First-principles data

crystal & system & functional & remark & result \\
\hline
alpha-Al2O3 & Pt_i, net spin 1 μB at charge +3 and 0 μB at charge +2 & r²SCAN & the same atoms are lower as another defect; a lower electronic state was found; such values missed their lab check & relaxation energy in charge state +3, from the equilibrium geometry of charge state +2 1.49 eV; S_HR in charge state +3, from the geometry of charge state +2 29; 1D effective phonon energy ħΩ, charge +3, +3/+2 CCD 44 meV; relaxation energy in charge state +2, from the equilibrium geometry of charge state +3 1.62 eV; S_HR in charge state +2, from the geometry of charge state +3 31; 1D effective phonon energy ħΩ, charge +2, +3/+2 CCD 45 meV \\
rutile TiO2 & Cr_Ti, net spin 0 μB at charge +2 and 1 μB at charge +1 & HSE06 & a lower electronic state was found; depends on the cell's size; such values missed their lab check & relaxation energy in charge state +2, from the equilibrium geometry of charge state +1 1.22 eV; S_HR in charge state +2, from the geometry of charge state +1 31; 1D effective phonon energy ħΩ, charge +2, +2/+1 CCD 34 meV; relaxation energy in charge state +1, from the equilibrium geometry of charge state +2 1.11 eV; S_HR in charge state +1, from the geometry of charge state +2 42; 1D effective phonon energy ħΩ, charge +1, +2/+1 CCD 22 meV \\